compound; symmetry; case; theory; result
MnZrO3; R3c; temperature: 300, grain: 20; r²SCAN+U; "share of the heat-carrying phonons' scattering that is by four-phonon collisions at 300 K by the Boltzmann equation in r2SCAN+U 8.0 %; free path beyond which half of the heat is carried at 300 K by the Boltzmann equation in r2SCAN+U 46.9 nm"
zinc chromite; Fd-3m; temperature: 300, grain: 50; r²SCAN+U; "share of the heat-carrying phonons' scattering that is by four-phonon collisions at 300 K by the Boltzmann equation in r2SCAN+U 5.0 %; free path beyond which half of the heat is carried at 300 K by the Boltzmann equation in r2SCAN+U 249.1 nm; share of the lattice thermal conductivity in r2SCAN+U at 300 K that is left in grains of 50 nm 28.2 %"
hübnerite (manganese tungsten oxide); -; temperature: 300; r²SCAN+U; "share of the heat-carrying phonons' scattering that is by four-phonon collisions at 300 K by the Boltzmann equation in r2SCAN+U 5.1 %; free path beyond which half of the heat is carried at 300 K by the Boltzmann equation in r2SCAN+U 20.8 nm"
CaV4O10; P-1; temperature: 300; r²SCAN+U; "share of the heat-carrying phonons' scattering that is by four-phonon collisions at 300 K by the Boltzmann equation in r2SCAN+U 8.0 %; free path beyond which half of the heat is carried at 300 K by the Boltzmann equation in r2SCAN+U 33.1 nm"